the aqueous oxidation of the In-N bond of InCl2(H2O)-NH2 (a cluster model of InN) by Br2 (3 further explicit waters, etchant at 1 mol/L, multistep oxidation) was studied in ωB97M-V/C-PCM//B3LYP-D4 (remark: this method missed its lab check; includes the metal's uptake of water; the metal may hold too few waters), where its complexation free energy at 25 °C (reactant complex minus separated reactants) equals -6.9 kJ/mol, its G_rel(INT1), separated-reactant reference, intact bond and no new group other than water on the metal, 25 °C equals -16.8 kJ/mol, its ΔG_INT2 vs. infinitely separated reactants, intact bond and no new non-aqua ligand at the metal after oxidant scission, 25 °C equals -36.5 kJ/mol, its ΔG(isolated reactants → TS3) at 25 °C with the In-Br bond forming in TS3 equals -7.8 kJ/mol, its Gibbs energy of the third intermediate relative to the separated reactants (with the bond whole and a new group other than water on the metal after the oxidant has split, 25 °C) equals -51.8 kJ/mol and its G(TS4) − G(separated reactants) for In-N cleavage at 25 °C equals -14.5 kJ/mol.
The etch step COF2(g) → COF (on 1 S) + F (on 1 Zn) (COF2 breaking its C-F bond) on zinc-blende-structure ZnS(110), clean (simulation cell with a 1.22 nm² cross-section parallel to the surface) was studied in ωB97M-V//r2SCAN+rVV10 (remark: not checked against measurements), where its adsorption energy before reaction (negative if bound) equals -0.57 eV and its E(product) − E(separated reactants) equals 0.05 eV.
A C atom (in C5H7O2; bonded to O and 2 C; one of 2 alike) of reacted acetylacetone (enol) (split into C5H7O2 (on La) and H (on O)) on bare h-La₂O₃(0001) (adsorbed at an areal density of 0.83/nm²) was studied in PBEsol ΔSCF on r2SCAN+rVV10 geometries (remark: its lab check passed, but had no case like this; other products may be lower; a little less sure, as it converged slowly), where its C 1s BE (vs. E_vac of the adsorbate-free surface, one-point calibration to experiment) equals 291.65 eV.
the reaction SiH3Cl* → SiH3* + Cl* on Si-terminated CoSi2(111) precovered with 1.8 PF3 per nm² (1.12 nm² cell) was studied in optB88-vdW//rev-vdW-DF2 (remark: not checked against measurements), where its ΔE_r (each adsorbed species calculated separately) equals -0.49 eV.